Compound, Symmetry, Case, Method, Result
selenium monosulfide (SeS), "P212121, #19", -, r2SCAN+D3(BJ), unit-cell parameter a 6.803 Å; b-axis lattice constant 7.367 Å; cell parameter along the c axis 8.440 Å
Sn8Ge3Si5, Pm, "Pb substituting for Sn (site 7 of 8), 1 in 16", r²SCAN, unit-cell parameter a 8.606 Å; b-axis lattice constant 4.243 Å; cell parameter along the c axis 12.86 Å; average bond length at the dopant site (4 nearest neighbors) 2.784 Å; relative change in volume per atom 0.526 %
TiNiGe, P4/nmm, -, r²SCAN, unit-cell parameter a 3.665 Å; cell parameter along the c axis 6.221 Å
Ti2In5, P4/mbm, "Zr substituting for Ti, 1 in 8", r²SCAN, unit-cell parameter a 10.07 Å; cell parameter along the c axis 3.004 Å; average bond length at the dopant site (12 nearest neighbors) 3.057 Å; relative change in volume per atom 1.372 %
Au7ZnIn2Sb2, "Fmmm, #69", "Ni_Au (6-fold site), 1 of 14 replaced", r²SCAN, unit-cell parameter a 5.587 Å; b-axis lattice constant 5.588 Å; cell parameter along the c axis 33.08 Å; average bond length at the dopant site (6 nearest neighbors) 2.698 Å; relative change in volume per atom -1.954 %
LaCuO3, "Ama2, #40", -, PBEsol, unit-cell parameter a 5.399 Å; b-axis lattice constant 12.65 Å; cell parameter along the c axis 3.990 Å
Sn2Pt2S7Se, Pm, "P substituting for S (site 7 of 7), 1 in 14", r2SCAN+D3(BJ), unit-cell parameter a 6.284 Å; b-axis lattice constant 3.637 Å; cell parameter along the c axis 11.03 Å; average bond length at the dopant site (3 nearest neighbors) 2.512 Å; relative change in volume per atom -1.200 %
ZrRuRh2, P4/mmm, -, r²SCAN, unit-cell parameter a 3.940 Å; cell parameter along the c axis 3.923 Å; density 10.86 g/cm^3; average distance from each atom to its closest neighbor 2.780 Å; average distance from Rh to its 12 nearest neighbors 2.782 Å